Simulation summary

Q: What does r2SCAN+rVV10 give for Zr<sub>4</sub>C<sub>2</sub>TeSe (P-6m2)?
A: The near-Fermi-level density of states (DOS, window half-width ≈ 0.2 eV) is 0.209 states/eV per atom.

Q: What does PBEsol give for Ga<sub>3</sub>Hf<sub>2</sub> (Cmcm) (+1.5% uniaxial deformation along [010])?
A: The near-Fermi-level density of states (DOS, window half-width ≈ 0.2 eV) is 0.332 states/eV per atom and the axial stress under uniaxial loading (tensile positive) is 2.611 GPa.

Task: estimate the r2SCAN+SOC result for gold(II) sulfate (AuSO<sub>4</sub>) (I-4) (remark: doubtful: a missing or small moment may come from starting with too little spin, or none).
Answer: near-Fermi-level density of states (DOS, window half-width ≈ 0.2 eV) 0.696 states/eV per atom

Task: estimate the HSE12s result for Ru<sub>3</sub>Ti<sub>5</sub> (P4/mmm).
Answer: near-Fermi-level density of states (DOS, window half-width ≈ 0.2 eV) 0.557 states/eV per atom

Task: estimate the r2SCAN result for Y<sub>2</sub>SrS<sub>3</sub> (Immm).
Answer: near-Fermi-level density of states (DOS, window half-width ≈ 0.2 eV) 0.348 states/eV per atom and relative energy E<sub>rel</sub> vs. the P-3m1 (form 1) polymorph 32.21 meV per atom

Q: What does PBEsol give for Pd<sub>3</sub>CoGe<sub>2</sub>Si<sub>2</sub> (P4mm) (remark: doubtful: the average over energy may be far from the value at the Fermi level itself, and can even change the other way)?
A: The near-Fermi-level density of states (DOS, window half-width ≈ 0.2 eV) is 0.263 states/eV per atom.

Q: What does PBEsol+SOC give for iron (Fe) (Fm-3m)?
A: The near-Fermi-level density of states (DOS, window half-width ≈ 0.2 eV) is 1.640 states/eV per atom and the maximum absolute site-resolved orbital moment m<sub>orb</sub> is 0.010 Bohr magnetons.

Task: estimate the r2SCAN result for V<sub>2</sub>U (Fd-3m) (+4.5% uniaxial deformation along [001]).
Answer: near-Fermi-level density of states (DOS, window half-width ≈ 0.2 eV) 1.871 states/eV per atom, energy difference ΔE with respect to the unstrained lattice 15.84 meV per atom and axial stress under uniaxial loading (tensile positive) 6.855 GPa